{"formula": "PtAl", "sg": "P213", "case": "free-standing 4.88 nm thick (100) film, 40 atomic layers, both faces Al/Pt-terminated and cut 0.92 Å above the next Al/Pt layer, 300 K, current along the more conductive in-plane <100> axis, by projection on atomic spheres", "xc": "r2SCAN", "surface-state fraction G_SS/G of the ballistic conductance (states over 75% localised within 5 Å of the surface) [%]": 27}